Simulation summary

- InAl4As4Sb (space group Imm2), silicon substitutional on aluminum (site 2 of 4), substituted fraction x = 1/12: LDA substitution energy 1.55 eV
- anti-NiAs-type RhB, phosphorus substitutional on boron, substituted fraction x = 1/16: GGA-PBE (remark: doubtful: it includes the strain energy of another functional's geometry) substitution energy 1.24 eV